First-principles data

1. BN (space group F-43m), Be_B-C_N, trigonal C_3v center, charge q = 0: r2SCAN mean separation of the defect's carbon atom from 3 neighbouring boron atoms 1.546 Å, mean separation of the defect's beryllium atom from 3 neighbouring nitrogen atoms 1.585 Å, total magnetic moment (spin contribution) 0 Bohr magnetons